[r²SCAN + transition-state theory with r²SCAN vibrations] PdSi [Pnma, no. 62], Si-rich by 0.2 at.% (remark: this method missed its lab check on diffusion in compounds; a lower path may exist): local Arrhenius slope at 300 °C, as an activation energy, of the net-transport (not tracer) diffusivity of Pd in the a direction = 2.22 eV, log10 of the mass-transport (non-tracer) diffusion coefficient of Pd along the a axis in cm²/s at 100 °C = -32.7, log10 of the mass-transport (non-tracer) diffusion coefficient of Pd along the a axis in cm²/s at 300 °C = -22.6, log10 of the mass-transport (non-tracer) diffusion coefficient of Pd along the a axis in cm²/s at 400 °C = -19.7, Arrhenius prefactor of the a-axis net-transport (non-tracer) diffusivity of Pd = 0.0008 cm²/s, activation volume of the non-tracer, net-transport diffusivity of Pd in the [100] direction = 0.75 atomic volumes